When the rhombohedral ordered Ca2Ge0.5Si0.5(01-15) surface (R-3m, no. 166) (Ca termination above Ge, from the bulk band edges) is calculated with HSE, the electron affinity is 2.71 eV.